HSE06+SOC predicts that the Si0.1875Ge0.75Sn0.0625/silicon heterojunction, (001) orientation, at the in-plane lattice constant of Si has an electron barrier from the first layer into the second of -0.258 eV, a hole barrier from the first layer into the second of 0.980 eV, a computed first layer's gap of 0.401 eV and a computed second layer's gap of 1.12 eV.
HSE06+SOC predicts that the In0.375Ga0.625As/In0.875Ga0.125P heterojunction, (001) orientation, at the in-plane lattice constant of In0.375Al0.625As has an electron barrier from the first layer into the second of 0.278 eV, a hole barrier from the first layer into the second of 0.443 eV, a computed first layer's gap of 0.726 eV and a computed second layer's gap of 1.45 eV.